Calculated properties

According to PBEsol+SOC, the neutral Nb self-interstitial (Nb_i) in indium niobate in Pnc2 (simulation box of 24 atoms) (remark: doubtful) has a total magnetization of the cell of 0.498 μ_B, a max. atomic spin moment m_s of 0.184 μ_B and a maximum absolute m_orb over all atomic sites of 0.002 μ_B.

According to HISS+SOC, BiSb3Se6(100) in P21/m (11.4 Å thin film) has a theoretical E_g of 1.20 eV.

According to MACE-MPA-0 (machine-learned potential), Ca2Cu2Ga in Immm has a ΔH_f of -0.29 eV/atom.

According to BEEF-vdW, ScTaAu8 in P4/m has an electronic DOS in a window of about ±0.4 eV centered on the Fermi energy of 0.426 states/eV per atom and a mixing energy relative to TaAu4 and ScAu4 in the I4/m structure of -21.23 meV per atom.